First-principles data

HSE06 run on ordered VS1.5Te0.5 (No. 156), constrained to the Ge2S3Te lattice finished: calculated bandgap energy = 0.00 eV
r2SCAN run on Ni2In3 (No. 164), ε_[11-20] = +0.8%, uniaxial finished: calculated bandgap energy = 0.00 eV